Calculated properties

Hg3SSe2 (P3m1), -1.6% uniaxial strain parallel to [11-20]; Stillinger-Weber (force field) (remark: without LO-TO splitting); maximum zone-center phonon frequency (no LO-TO splitting) 340 1/cm
InGaBP3 (Cm); GGA-PBEsol (remark: without LO-TO splitting); maximum zone-center phonon frequency (no LO-TO splitting) 688 1/cm
VMnIrPt (Pmmm); MACE-MPA-0 (machine-learned potential) (remark: without LO-TO splitting); maximum zone-center phonon frequency (no LO-TO splitting) 227 1/cm
BaAgGa3 (I4mm), (001) plane strained biaxially by +1.6%; MACE-MPA-0 (machine-learned potential) (remark: without LO-TO splitting); maximum zone-center phonon frequency (no LO-TO splitting) 141 1/cm
Ga7P2As2Sb3 (I-4m2); PET-MAD-S 1.6 (machine-learned potential) (remark: without LO-TO splitting); maximum zone-center phonon frequency (no LO-TO splitting) 344 1/cm
RbCd4P2As (R-3m); GGA-PBEsol (remark: without LO-TO splitting); maximum zone-center phonon frequency (no LO-TO splitting) 271 1/cm
Y3Sc2InN6 (C2/m); GGA-PBEsol (remark: without LO-TO splitting); maximum zone-center phonon frequency (no LO-TO splitting) 588 1/cm
CaSn2Se3 (Immm); HSE06 (remark: without LO-TO splitting); maximum zone-center phonon frequency (no LO-TO splitting) 185 1/cm